Simulation summary

β-gallium sesquioxide, complex formed by a gallium vacancy defect and a fluorine substitutional on oxygen, on the Ga site with 4 O neighbours at a mean 1.84 Å and the O site with 3 Ga neighbours at a mean 1.91 Å, net spin 3 μB at charge +1 and 2 μB at charge 0, in a metastable form at charge 0
functional: DD-r²SCAN + one-dimensional multiphonon theory with HSE06 coupling
remark: the spin is unsure; the host also self-traps holes; from an extrapolated curve; other routes probably dominate; such values missed their lab check badly, and real capture can be far faster
direct multiphonon capture cross-section at 300 K (hole capture at charge 0): 1.5e-18 cm²

4H-carborundum (space group P63mc, no. 186), complex formed by a carbon vacancy defect and a fluorine substitutional on carbon, on the quasi-cubic site of C and the quasi-cubic site of C, net spin 1 μB at charge +2 and 0 μB at charge +1, in a metastable form at charge +1
functional: DD-r²SCAN + one-dimensional multiphonon theory with HSE06 coupling
remark: from an extrapolated curve; other routes probably dominate; such values missed their lab check badly, and real capture can be far faster
direct multiphonon capture cross-section at 300 K (electron capture at charge +2): 3.8e-21 cm²

monoclinic hafnium(IV) oxide (space group P21/c, no. 14), complex formed by a hydrogen interstitial defect and a titanium substitutional on hafnium, net spin 0 μB at charge -1 and 1 μB at charge -2, in a metastable form at charge -1
functional: HISS + one-dimensional multiphonon theory with HSE06 coupling
remark: one charge is never the lowest (negative U); the pair isn't bound at some charges; depends on where the coupling is taken; such values missed their lab check badly, and real capture can be far faster
direct multiphonon capture cross-section at 300 K (electron capture at charge -1): 2.3e-20 cm²

α-gallium mononitride, complex formed by a nitrogen self-interstitial and a germanium substitutional on gallium, net spin 1 μB at charge +1 and 0 μB at charge 0
functional: DD-r²SCAN + one-dimensional multiphonon theory with HSE06 coupling
remark: other routes probably dominate; such values missed their lab check badly, and real capture can be far faster
direct multiphonon capture cross-section at 300 K (electron capture at charge +1): 6e-19 cm²